{"compound": "CdVO3 (100) surface", "space_group": "Pnma", "system": "thickness t = 14.3 Å", "method": "PBEsol+DMFT", "largest local d moment surviving at long times in the paramagnet [μB]": 0.998, "largest unscreened (instantaneous) d-shell local moment [μB]": 1.579}
{"compound": "Ti10Al3Sb3", "space_group": "P-62m", "system": "neutral Sb vacancy, 32-atom cell, from the pure elements", "method": "PBEsol", "formation energy [eV]": 4.1}
{"compound": "K2AuCoO4", "space_group": "Amm2", "system": "(010) surface, 6.6 Å film", "method": "r2SCAN+rVV10", "maximum local spin moment [μB]": 1.624}
{"compound": "Nb3CN2 (110) surface", "space_group": "P21", "system": "thickness t = 8.8 Å", "method": "r2SCAN", "mean nearest-neighbour distance [Å]": 2.108, "slab thickness between the outermost nuclei [Å]": 8.126, "minimum distance between any two atoms [Å]": 1.987}
{"compound": "Ru4SbAs3S4", "space_group": "P1", "method": "PET-OMAD-S (machine-learned potential)", "S-wave velocity of the polycrystalline material [km/s]": 3.579, "Debye temperature derived from elastic moduli [K]": 464.0}
{"compound": "AgZnPS3O", "space_group": "P1", "method": "PBEsol", "average ε_∞": 5.384, "long-wavelength refractive index n_∞ averaged over polarisation directions": 2.320}
{"compound": "CaMg3C4O12", "space_group": "R32", "system": "P on the O site (P_O) (site 2 of 3), site fraction 1/24", "method": "RS-DDH", "calculated maximum bandgap in the neighbourhood of the Fermi energy [eV]": 4.482, "calculated highest occupied to lowest unoccupied eigenvalue gap [eV]": 4.482, "total spin magnetic moment of the cell [μB]": 1, "maximum local spin moment [μB]": 0.390}
{"compound": "VSnS2Se2", "space_group": "P2/m", "system": "two-dimensional structure, 2 ML", "method": "LDA", "remark": "doubtful: the cells may differ in a second way, such as a distortion that only some of them made, so their differences needn't come from the stated change", "density of states within about 0.2 eV of the Fermi energy [states/eV per atom]": 0.551, "spin polarization around the Fermi energy [%]": 9.28, "maximum local spin moment [μB]": 0.359}
{"compound": "Au3Ag2In (11-20) surface", "space_group": "P-6m2", "system": "thickness t = 5.9 Å", "method": "HSE06", "calculated band gap E_g [eV]": 0.0}
{"compound": "In2Si2O7", "space_group": "C2/m", "system": "Se on the Si site (Se_Si), site fraction 1/6", "method": "r2SCAN", "lattice constant a [Å]": 6.733, "cell parameter along the b axis [Å]": 8.618, "lattice constant c [Å]": 4.729, "doped-site bond distance d_avg, averaged over the 4 nearest neighbours [Å]": 1.848, "per-atom volume change ΔV/V_0 [%]": 0.799}
{"compound": "Ca3Pd8Au", "space_group": "R3m", "system": "Cu on the Au site (Cu_Au), site fraction 1/4", "method": "r2SCAN+SOC", "remark": "doubtful: it includes the strain energy of another functional's geometry", "ΔE_sub [eV]": 0.8}
{"compound": "LaYOs4", "space_group": "F-43m", "system": "Zr on the Y site (Zr_Y), site fraction 1/4", "method": "AM05", "density of states within about 0.4 eV of the Fermi energy [states/eV per atom]": 1.082}